First-principles data

hafnium tetrachloride (HfCl₄) (space group C2/c) | r2SCAN+rVV10 | formation energy: -2.17 eV/atom [experimental value: HfCl4 (P2/c): formation enthalpy = -991.6 kJ/mol]